DFT results

## chalcopyrite AgAlS₂, point defect Rh_{Al}, 1 in every 8 substituted
OFR2 results
remark: doubtful: it includes the strain energy of another functional's geometry
substitution energy: 3.8 eV

## MgZr3C2 in P63/mmc, neutral Mg vacancy, 36-atom cell, from the pure elements
DFT (PBEsol) results
formation energy: 1.7 eV